DFT results

With DFT-PBEsol, we obtain for ScIrCoIn (space group F-43m) a bulk modulus K of 172 GPa.

With MACE-MPA-0 (machine-learned potential), we obtain for Pt5NiGe4 (space group Amm2) a bulk modulus K of 163 GPa.

With DFT-PBEsol, we obtain for MoIr5RhGa (space group Pmmm) a bulk modulus K of 325 GPa.

Calculations on Sr2AuCu (space group P21/m) with DFT-PBEsol yield a bulk modulus K of 37 GPa.

With PET-MAD-S 1.6 (machine-learned potential), we obtain for CaAsSe3 (space group P1) a bulk modulus K of 22 GPa.

Calculations on Pb2CdI6 (space group P-31m) with rev-vdW-DF2 yield a bulk modulus K of 13 GPa.

Calculations on BaPdAgZn (space group R3m) with DFT-PBEsol yield a bulk modulus K of 51 GPa.

With DFT-PBEsol, we obtain for Zr3Au2Zn4 (space group C2/m) a bulk modulus K of 128 GPa.

Calculations on ordered Cd0.4Hg0.6S0.4Se0.6 (space group Cm) with PET-MAD-S 1.6 (machine-learned potential) yield a bulk modulus K of 50 GPa.

With PET-OMat-S+D3(BJ) (machine-learned potential), we obtain for ordered In0.5GaAl0.5Se3 (space group C2/c) a bulk modulus K of 56 GPa.

With PET-OMat-S (machine-learned potential), we obtain for BeCd2SeTe2 (space group I-4m2) a bulk modulus K of 44 GPa.

With GAM, we obtain for ordered In0.25Al0.75P0.75Sb0.25 (space group Pm) a bulk modulus K of 64 GPa.

Calculations on MgPbSSe (space group P2/m) with MACE-MPA-0 (machine-learned potential) yield a bulk modulus K of 54 GPa.

Calculations on ordered In0.25Ga0.75Se (space group Pm-3m) with GAM yield a bulk modulus K of 38 GPa.

With DFT-PBEsol, we obtain for HgGe2S2 (space group R-3m) a bulk modulus K of 26 GPa.

With DFT-PBEsol, we obtain for Al2B5N7 (space group C2) a bulk modulus K of 307 GPa.

Calculations on ordered Ta0.5Nb0.5W0.5Mo0.5 (space group P4mm) with DFT-PBEsol yield a bulk modulus K of 248 GPa.

Calculations on WPd4 (space group I4/m) with EAM (force field) yield a bulk modulus K of 159 GPa.

Calculations on perovskite CsCaH3 (space group Pm-3m) with HSEsol yield a bulk modulus K of 26 GPa.

Calculations on Ca2Pd2Cu (space group Fdd2) with SevenNet-0 (machine-learned potential) yield a bulk modulus K of 55 GPa.

With DFT-PBEsol, we obtain for BeZnS2 (space group Pmn21) a bulk modulus K of 87 GPa.

With PET-OMat-S (machine-learned potential), we obtain for HfZr3Ir4Sb4 (space group P-42m) a bulk modulus K of 137 GPa.

Calculations on Ga2SiSe (space group I-42d) with DFT-PBEsol yield a bulk modulus K of 62 GPa.

With DFT-PBEsol, we obtain for Sr4IrAu (space group P4/mmm) a bulk modulus K of 36 GPa.